Simulation summary

* a free-standing (101) film of 5 cation layers cut from tetragonal (P42/nmc) ZrO2, indexed on a 3.6 × 3.6 × 5.2 Å cell, with 5 H2O taken up on each face per 45 Å² cell: r²SCAN+rVV10 (remark: not checked against measurements; some molecules are loosely bound and turn easily; sensitive to the arrangement of H) average cation–OH bond length for OH coordinated to 3 cations on the lower-vacuum-level face 2.36 angstrom, average partial charge (Bader) on OH attached to 3 cations on the face where the vacuum level is lower -0.72 e, mean Bader charge of H2O bound to no cations (at the face with the lower vacuum level) -0.01 e, average bond length of H2O bonded to 1 cation on the surface with the lower vacuum level 2.49 angstrom, mean q_Bader of H2O bound to 1 cation (face with lower E_vac) -0.02 e